Simulation summary

LaFeSi (P4/nmm), -1.5% biaxial strain parallel to (100) | DFT-LDA | density of states within about 0.2 eV of the Fermi level: 0.890 states/eV per atom
KYHfTiO6 (F-43m), in the unit cell of KLaHfTiO6 | DFT-LDA | mean electron mass: 0.49 electron masses
Fe7Pt (P4/mmm) | DFT (PBEsol) | volume: 11.8 Å³ per atom
CaPAsO6 (P312), in the unit cell of CaSbAsO6 | r2SCAN meta-GGA | mean electron mass: 0.47 electron masses
CdGa4P4Se (Cm) | HSE06 hybrid DFT | mean electron mass: 0.14 electron masses
In5AlAs2P4 (P1), +1% biaxial strain parallel to (010) | HSE06 hybrid DFT | calculated band gap: 1.39 eV
MoCr4Zn (F-43m) | r2SCAN+rVV10 | density of states within about 0.2 eV of the Fermi level: 0.392 states/eV per atom
C12H10N2Te2 (P1), at 4.5 GPa | r2SCAN+D3(BJ) | lattice constant a: 4.978 Å | lattice constant b: 6.612 Å | lattice constant c: 8.376 Å | density: 2.873 g/cm³ | mean distance to the nearest neighbour: 1.245 Å | shortest distance from C to its first shell of neighbours: 1.085 Å
ZrMo2O8 (zirconium molybdate) (C2/m), uniaxial strain ∥ [001]: +0.8% | r2SCAN meta-GGA | mean electron mass: 1.01 electron masses
WNi7 (Fm-3m) | DFT (PBEsol) | volume: 11.0 Å³ per atom
NbMo2Se4Te2 (P-6m2) | HSE06+D3(BJ) | largest spin moment on one atom: 0.325 μB
Sc2CrCo9 (P4/mmm) | DFT (PBEsol) (remark: doubtful) | energy of formation: -0.05 eV per atom